## bare α-Al2O3(0001), surface Al atom (bonded to 3 O, and to Cl of the adsorbate; 0.3 Å above the adsorbate-free surface's top heavy atom) beside reacted SiMeCl3 (split into CH3Cl2Si (on Al and O) and Cl (on Al)), coverage 0.73 per nm²
HSE06 ΔSCF on r2SCAN+rVV10 geometries results
remark: its lab check passed, but had no case like this; other products may be lower
XPS chemical shift of Al 2p3/2 from the substrate component: 0.23 eV